Calculated properties

At the r2SCAN+D3(BJ) level, a two-dimensional (2D) nanosheet of Ga2SeS (space group No. 156) (3L) (remark: doubtful) shows an electron affinity of 3.68 eV.
At the DFT-LDA level, ZrTi3Si4 (space group No. 6) shows a lattice constant a of 5.026 Å, a lattice constant b of 3.635 Å and a lattice constant c of 6.557 Å.
At the PET-OMat-S (machine-learned potential) level, the FeNiB2(1 0 0) surface (space group No. 31) (4.6 Å slab) shows a surface energy of 2.79 J/m².
At the PBEsol+D3(BJ) level, a sheet of beta-GaSe (space group P63/mmc) (4 layers) shows an electron affinity of 4.18 eV. Measurements on GaSe (phase not stated) find an electron affinity of 3.35 eV.
According to DFT (PBEsol), In2Ga2As3P (space group No. 42) has a mean distance from P to its 4 nearest neighbours of 2.465 Å.
According to DFT-LDA, a neutral Si-on-Mg antisite in orthorhombic MgSiN2 (space group Pna21) (32-atom cell, from the pure elements) (remark: doubtful: it includes the strain energy of another functional's geometry) has a formation energy of 4.18 eV.
At the r2SCAN+rVV10 level, a neutral Ti vacancy (3-fold site) in Ti2OSSe (space group P-6m2) (30-atom cell, from the pure elements) (remark: doubtful: it includes the strain energy of another functional's geometry) shows a formation energy of 2.56 eV.
At the MACE-MPA-0 (machine-learned potential) level, the (100) surface of HfTiC (space group Cmmm) (7.1 Å film) shows a surface energy of 1.98 J/m².